Calculated properties

Formula & Space group & System & Theory & Surface energy [J/m²] \\
\hline
SrNiIn₄(130) surface & No. 63 & nonmagnetic calculation & r2SCAN & 0.8 \\